crystal & space group & method & result \\
\hline
Li4InTaO6 & C2 & DFT-r2SCAN & absolute value of eQV_zz/h at the tantalum nucleus 273 MHz; highest Ta NQR frequency 58.4 MHz \\
ZrTa3B4 & Pmm2 & DFT-r2SCAN & B–B nearest-neighbor distance 1.86 Å; nearest-neighbour Ta–B distance 2.39 Å; nearest-neighbour Zr–B distance 2.48 Å \\